DFT results

We ran PBEsol on r2SCAN+rVV10 geometries on a short-circuited Ru(0001)/Hf0.5Zr0.5O2(111)/Ru(0001) capacitor with a polar Pca2_1 film (6-cation-plane ordered-alloy film, hcp Ru electrodes strained to the film's in-plane lattice, abrupt monodomain model, P referenced to cubic fluorite, top electrode's interfacial plane replaced by Nb, polarization directed toward the top interface) (remark: not checked against measurements; the film became distorted at an interface) and found that its shift of the top interface's electron barrier from the unmodified interface's is -0.73 eV.
When a parallel-plate capacitor of wurtzite-type Al0.67Sc0.33N(0001) with both Mo(110) plates grounded (8 cation planes thick, ordered alloy with zigzag chains of the rarer cation, bcc Mo strained to fit the film, abrupt single-domain model, with Al in place of the metal of the electrode's first plane at its top interface, polarized toward the top interface) is calculated with LDA on r2SCAN+rVV10 geometries (remark: not checked against measurements; an electrode reconstructed), the shift of the top interface's electron barrier from the unmodified interface's is -0.09 eV.